{"formula": "NaSr3Sb2H", "sg": "Immm", "case": "(100) surface, 11.8 Å film", "xc": "r²SCAN+D3(BJ)+SOC", "work function [eV]": 3.25}
{"formula": "ZrAgAl", "case": "(001) film, about 11 Å thick (on the ordered crystal's own axes), with Hg for the outermost Ag", "xc": "r2SCAN", "work function [eV]": 4.33}
{"formula": "Ta3Ge2 (100)", "sg": "P4/mbm", "case": "film thickness 10.2 Å", "xc": "optPBE-vdW", "work function [eV]": 4.60}
{"formula": "Hf2ZrTiTe8", "case": "neutral Te vacancy (next to 2 Hf and 1 Ti) in a sheet, 36-atom cell", "xc": "AM05", "work function [eV]": 4.68}
{"formula": "MnCoNiSe3", "case": "phosphorus at the selenium position (next to 2 Mn and 3 Ni) in a sheet, 1-in-18 replacement", "xc": "r²SCAN+rVV10", "remark": "doubtful: the cells may be in different spin or electronic states, so their differences needn't come from the stated change", "work function [eV]": 5.23}
{"formula": "Mg3Y3Au2Cu (10-10)", "sg": "P-62m", "case": "film thickness 13.0 Å", "xc": "r²SCAN+SOC", "work function [eV]": 3.21}
{"formula": "Y6Ga2Al (10-10)", "sg": "P-62m", "case": "film thickness 13.5 Å", "xc": "LDA", "work function [eV]": 3.01}
{"formula": "Zr3GaN (110)", "sg": "Cmcm", "case": "film thickness 9.7 Å", "xc": "r²SCAN+D3(BJ)-ATM", "work function [eV]": 3.29}
{"formula": "Mg5ZnGa6", "sg": "Immm", "case": "(001) surface, 19.0 Å film", "xc": "HISS", "work function [eV]": 3.88}
{"formula": "Ti3Ru4Al", "case": "(100)-oriented film, around 9 Å thick, {110} surface in the parent cubic setting, substitutional Ir on the outermost Al sites", "xc": "PBEsol", "work function [eV]": 4.74}
{"formula": "PdCuZnAl (110)", "sg": "F-43m", "case": "film thickness 8.4 Å", "xc": "PBEsol", "remark": "doubtful: the k-mesh, or the interpolation on it, may be too coarse", "work function [eV]": 4.78}
{"formula": "Mg2Y3Au2AgIn (110)", "sg": "Amm2", "case": "film thickness 5.8 Å", "xc": "PBEsol", "work function [eV]": 3.35}